DFT results

Q: What does r2SCAN meta-GGA give for orthorhombic BaAuSeF in Cmme?
A: The lattice dilation term of the bandgap temperature coefficient at room temperature is 0.08 meV/K, the band gap shift due to zero-point lattice expansion is 2 meV and the band gap shift at room temperature due to zero-point and thermal lattice expansion is 22 meV.

Q: What does r2SCAN meta-GGA give for rhombohedral Ba-Mg compound Ba2Mg17 in R-3m?
A: The rms Fermi velocity √⟨v_F²⟩ is 0.44 ×10⁶ m/s, the ω_log is 17 meV, the coupling-weighted RMS phonon energy is 20 meV, the λ⟨ω²⟩ is 140 meV², the phonon energy at 50% of the integrated e-ph coupling strength λ is 19 meV and the high-energy cut-off of the phonon spectrum is 37 meV.

Task: estimate the r2SCAN meta-GGA result for tetragonal ZnPtTeO6 in P42nm.
Answer: electronic part of the relative permittivity (εel) 6.36, ionic dielectric constant 5.75, real part of the refractive index 2.52, linear birefringence 0.248, electronic zero-frequency reflectivity R(0) 0.187 and electronic contribution to the polarizability 15.1 Å³ per formula unit

Q: What does r2SCAN meta-GGA give for orthorhombic LaLuO3 (lanthanum lutetium oxide) in Pnma?
A: The ν of the strongest IR band is 223 cm-1, the highest infrared intensity among the vibrational modes is 740 km/mol, the IR intensity summed over all modes is 4557 km/mol and the maximum polar LO phonon wavenumber is 599 cm-1.

Q: What does HSE06 with spin–orbit coupling give for Rh3InSnSe2 in R-3m?
A: The σ/τ at zero doping and T = 300 K is 55 ×10¹⁸ per Ω m s, the σ/τ at zero doping and T = 600 K is 58 ×10¹⁸ per Ω m s and the σ/τ at zero doping and T = 900 K is 64 ×10¹⁸ per Ω m s.

Task: estimate the HSE06 with spin–orbit coupling result for orthorhombic Sc2Pt3Si2 (scandium platinum silicide) in Pbam.
Answer: Seebeck tensor component Scc at room temperature without doping 8 uV/K, Seebeck tensor component Scc at 600 K without doping 11 uV/K and Seebeck tensor component Scc at 900 K without doping 9 uV/K

Q: What does r²SCAN with spin–orbit coupling give for orthorhombic NbIrGe (niobium iridium germanide) in Pnma (remark: The undoped crystal's own electrons and holes change the coefficient by 10 μV/K or more up to 10²¹ per cm³ at 300 K, up to 10²¹ at 600 K and up to 10²¹ at 900 K, and the second set's often at heavier doping and lower temperature too. Those values, of which some even have their sign reversed, hang on the overlap, and on giving electrons and holes the same relaxation time)?
A: The σ/τ at zero doping and T = 300 K is 56 ×10¹⁸ per Ω m s, the σ/τ at zero doping and T = 600 K is 57 ×10¹⁸ per Ω m s and the σ/τ at zero doping and T = 900 K is 59 ×10¹⁸ per Ω m s.

Task: estimate the r²SCAN and r²SCAN+rVV10 result for monoclinic BeSb2 (beryllium antimonide) in C2/c.
Answer: electronic part of the relative permittivity (εel) 14.9, ionic dielectric constant 0.12, real part of the refractive index 3.86, linear birefringence 0.074, electronic zero-frequency reflectivity R(0) 0.347 and electronic contribution to the polarizability 15.2 Å³ per formula unit

Task: estimate the HSE06 with spin–orbit coupling result for electrons in tetragonal Li4SrN2 (lithium strontium nitride) in I41/amd.
Answer: (S²σ/τ)_max at room temperature subject to abs(S) ≥ 100 μV/K 2.3 ×10¹⁰ W/(m K² s), (S²σ/τ)_max at T = 600 K subject to abs(S) ≥ 100 μV/K 6.3 ×10¹⁰ W/(m K² s) and (S²σ/τ)_max at T = 900 K subject to abs(S) ≥ 100 μV/K 16 ×10¹⁰ W/(m K² s)

Q: What does r2SCAN meta-GGA give for monoclinic Cu2HgSnTeS3 in Cm (temperature: 300 K)?
A: The Λ_median of heat-carrying phonons is 46 nm, the median group speed of heat-conducting phonon modes is 1.7 km s⁻¹ and the median phonon lifetime (heat-carrying modes) is 24 ps.

Task: estimate the r²SCAN+rVV10 result for orthorhombic SnS (tin sulfide) in P212121 (remark: without LO-TO splitting).
Answer: top zone-centre optical mode 283 cm-1

Q: What does r2SCAN meta-GGA give for tetragonal Ca-Mn-Al compound CaMn4Al8 in I4/mmm?
A: The slope of ω(P) for the highest-energy phonon is 6.4 cm-1/GPa, the −∂ln ν/∂ln V for the topmost phonon mode is 1.41, the smallest Gruneisen parameter of phonon modes at 50 cm-1 and above is 0.94 and the B is 81 GPa.

Q: What does HSE06 with spin–orbit coupling give for electrons in Mg2Cd3TeS4 in I-4m2?
A: The Seebeck coefficient α for a doping density of 1e+18/cm³ at 600 K is -376 uV/K, the Seebeck coefficient α for a doping density of 1e+19/cm³ at 600 K is -189 uV/K and the Seebeck coefficient α for a doping density of 1e+20/cm³ at 600 K is -61 uV/K.

Task: estimate the HSE06 hybrid DFT result for tetragonal Ca2MnF6 (calcium manganese fluoride) in P42/mnm.
Answer: electronic part of the relative permittivity (εel) 2.05, real part of the refractive index 1.43, linear birefringence 0.029, electronic zero-frequency reflectivity R(0) 0.031 and electronic contribution to the polarizability 8.28 Å³ per formula unit

Task: estimate the r²SCAN with spin–orbit coupling result for electrons in orthorhombic Cd2SnO4 (cadmium tin oxide) in Pbam.
Answer: Seebeck coefficient α for a doping density of 1e+18/cm³ at 900 K -420 uV/K, Seebeck coefficient α for a doping density of 1e+19/cm³ at 900 K -231 uV/K and Seebeck coefficient α for a doping density of 1e+20/cm³ at 900 K -83 uV/K

Q: What does HSE06 with spin–orbit coupling give for orthorhombic LuIrSi (lutetium iridium silicide) in Pnma?
A: The Seebeck tensor component Scc at room temperature without doping is 11 uV/K, the Seebeck tensor component Scc at 600 K without doping is 27 uV/K and the Seebeck tensor component Scc at 900 K without doping is 40 uV/K.